Simulation summary

Q: What does PBE0@PBE give for a (110) slab of LiSi2N3 (approximately 9 Å thick, indexed in the ordered unit cell, with Ag on the outermost Li sites)?
A: The ionization potential is 6.1 eV.

Q: What does GGA-PBE give for the SnGeSTe (11-20) surface in R3m (film thickness 8.3 Å)?
A: The EA is 4.0 eV.